Crystal & Space group & System & Method & Result & experiment \\
\hline
rhombohedral Si(BO₃)Cl & R3 & - & optB86b-vdW & exfoliation energy 12.5 meV/Å² & - \\
orthorhombic BaCu₂TiSe₄ & Ama2 & - & HSEsol & formation energy from the elements -1.2 eV/atom & - \\
CaAuSn & Imm2 & - & PBE & net spin moment 0.0 Bohr magnetons per atom & - \\
cubic K₂NaCo(CN)₆ & Fm3̄m & no spin & r2SCAN+rVV10 & calculated band gap 4.9 eV & - \\
cubic HgCr₂Se₄ & Fd3̄m & - & HSE06 & calculated minimum direct band gap 0.66 eV; crystallographic density D_x 6.51 g/cm3 & optical gap = 0.84 eV (spinel, 298 K) \\
tetragonal MgAu₄ & I4/m & - & PBE & G 28.7 GPa; tensile modulus 80 GPa & - \\
monoclinic Tl₂LaLuO₄ & P2/m & - & HSE06 & calculated band gap 2.0 eV & - \\
orthorhombic CsPbBr₂Cl & Pnma & - & PBEsol & net spin moment 0.0 Bohr magnetons per atom & - \\